Computed values

1. clean rutile GeO<sub>2</sub>(110), ordered monolayer of the thiol C10H5F17S (R-SH → RS* + H*, R = 1H,1H,2H,2H-perfluorodecyl, H* on a surface anion), molecules packed at 3.74 per nm², 2 to a cell: rev-vdW-DF2 (remark: this kind of calculation missed its lab check; sensitive to the slab's thickness; such tilts were far too large) mean tilt of the tails from the surface normal 16 degrees
2. pristine anatase TiO<sub>2</sub>(101), ordered monolayer of the phosphonic acid C6H6F9O3P (R-PO(OH)2 → RPO3H* + H*, R = 1H,1H,2H,2H-perfluorohexyl, H* on a surface anion), molecules packed at 3.45 per nm², 2 to a cell: rev-vdW-DF2 (remark: this kind of calculation missed its lab check; such tilts were far too large) mean tilt of the tails from the surface normal 33 degrees